{"compound": "samarium chromite", "space_group": "#62", "system": "U: 5, valence: 3", "method": "r2SCAN+U, with Sm³⁺ and U = 5 eV", "r2SCAN+U energy of the highest occupied 4f state [eV]": -4.3, "lowest-lying empty 4f level position calculated with r2SCAN + Hubbard U [eV]": 1.7}
{"compound": "Nd2Se4Sr", "space_group": "#122", "system": "U: 5, valence: 3", "method": "r2SCAN+U, with Nd³⁺ and U = 5 eV", "r2SCAN+U energy of the highest occupied 4f state [eV]": -5.1, "lowest-lying empty 4f level position calculated with r2SCAN + Hubbard U [eV]": 2.2}